Simulation summary

the reaction Ru(hfac)2(CO)2* → Ru(hfac)2(CO)* + CO* on Ru(0001) precovered with 5.0 O per nm², 1.59 nm² cell, hfac: hexafluoroacetylacetonate by harmonic transition-state theory on optB88-vdW//rev-vdW-DF2 (remark: the same calculation in rev-vdW-DF2 missed its lab check on clean surfaces' barriers; any barrier to entering the layer is left out; may be too fast, as any rise to the separated fragments isn't counted) -> common logarithm of the reaction probability per surface collision from the gas phase at 300 °C, layer blocking not included 0.0